Calculated properties

Within PBEsol, GaAl2N3 in I4/mmm (+3% uniaxial strain along [100]) is found to have a lattice constant c of 12.18 Å, a density of 5.175 g/cm³, a mean distance to the nearest neighbour of 2.011 Å, a shortest distance from Ga to its first shell of neighbours of 2.061 Å, a longest distance from Ga to its first shell of neighbours of 2.090 Å and a mean transverse strain of -0.499 %.
B3N2P in I-4m2 (+2% biaxial strain in the (100) plane) was studied in PBEsol, where its lattice constant c equals 12.10 Å, its density equals 3.219 g/cm³, its mean distance to the nearest neighbour equals 1.680 Å, its shortest distance from N to its first shell of neighbours equals 1.631 Å, its longest distance from N to its first shell of neighbours equals 1.666 Å and its strain normal to the (100) plane equals -0.572 %.
Within PBEsol, trigonal Sc2AlN3 in P-3m1 (+3% biaxial strain in the (10-10) plane) is found to have a lattice constant c of 7.710 Å, a density of 4.110 g/cm³, a mean distance to the nearest neighbour of 2.131 Å, a shortest distance from Sc to its first shell of neighbours of 2.203 Å, a longest distance from Sc to its first shell of neighbours of 2.257 Å and a strain normal to the (10-10) plane of -1.468 %.
Within PBEsol, layered LiRhO2 (-0.8% uniaxial strain along [11-20]) is found to have a lattice constant c of 13.94 Å, a density of 6.319 g/cm³, a mean distance to the nearest neighbour of 2.077 Å, a shortest distance from Rh to its first shell of neighbours of 2.052 Å, a longest distance from Rh to its first shell of neighbours of 2.054 Å and a mean transverse strain of 0.281 %. In the lab, unstrained LiRhO2 (CsCl2I type, R-3m) shows a = 3.02, c = 14.3 Å.